amorphous SiO₂ surface model (OH coverage = 4.1 nm⁻²), band of the antisymmetric C-H stretch of CH3 bonded to Si (4 modes per cell) at the reacting site after the step O-H* + SiMe3(NEt2) → O-SiMe2(NEt2)* + CH4, simulation cell of 1.5 nm² by PBEsol (remark: one small patch, and a learned potential made the glass; the product may have lower forms) => average length of the stretching bonds 1.103 Å
bare (110)-oriented Mo, band of the symmetric C-H stretch of CH3 bonded to Al (one mode per cell) at the reacting site after the step AlMe2(OiPr) → AlMe(OiPr)* + Me*, simulation cell of 1.1 nm² by PBEsol (remark: the product may have lower forms) => average length of the stretching bonds 1.104 Å
NH₂/NH-terminated β-Si₃N₄(0001) (6.0 NH₂ nm⁻², 6.0 NH nm⁻²), band of the Si-N stretch of NH2 bonded to Si (mixed with the motion of the slab's own bonds; 4 modes per cell) at the reacting site before the step N-H* + SiMe3(NMe2) → N-SiMe2(NMe2)* + CH4, simulation cell of 1.5 nm² by r2SCAN+rVV10 => average length of the stretching bonds 1.728 Å, longitudinal interatomic force constant (Cartesian IFC) of the bond 20.2 eV/Å²
Si₀.₅Ge₀.₅(100)-(2×1):H (one H bonded to each dimer atom), band of the N-C stretch of CH3 bonded to N (mixed with the C-C stretch of CH3 bonded to C; 3 modes per cell) at the reacting site after the step Si-H* + Hf(NEtMe)4 → Si-Hf(NEtMe)3* + HNEtMe, simulation cell of 1.2 nm² by rev-vdW-DF2 (remark: one random arrangement of the alloy; the product may have lower forms) => average length of the stretching bonds 1.458 Å
Si(100)-(2×1):H with one H bonded to each Si of every dimer, band of the C-C stretch of CH bonded to two C (mixed with the bend of CH bonded to two C; the 3rd highest in wavenumber of 3 such; one mode per cell) at the reacting site after the step Si-H* + CoCp2 → Si-C5H5* + CoH(C5H5), simulation cell of 1.2 nm² by rev-vdW-DF2 (remark: the product may have lower forms) => average length of the stretching bonds 1.456 Å
amorphous InGaZnO4 with 6.9 OH per nm², band of the Si-O stretch of O bonded to Ga and Si (mixed with the Ga-O stretch of O bonded to Ga and Si; one mode per cell) at the reacting site before the step O-SiH3* + H2O → O-SiH2(OH)* + H2 (earlier: SiH3(NiPr2) binds at O-H and loses NiPr2 as HNiPr2), 1.2 nm² cell by PBEsol (remark: one small patch, and a learned potential made the glass) => average length of the stretching bonds 1.632 Å
bare (0001)-oriented Ru, band of the antisymmetric W-F stretch of F bonded to Ru and W (the lower in wavenumber of 2 such; one mode per cell) at the reacting site before the step WF5* → WF4* + F* (earlier: WF6 dissociates at its bond to F), simulation cell of 1.0 nm² by PBEsol => average length of the stretching bonds 2.019 Å
hydroxylated monoclinic HfO2(-111), with 2.3 terminal OH and 2.3 bridging OH per nm², band of the Hf-O stretch of OH bonded to Hf (one mode per cell) at the reacting site before the step O-H* + O-MoO2Cl* → (O)2MoO2* + HCl (earlier: MoO2Cl2 binds at O-H and loses Cl as HCl), 1.3 nm² cell by rev-vdW-DF2 (remark: other bonds also changed, which the equation doesn't show) => average length of the stretching bonds 2.044 Å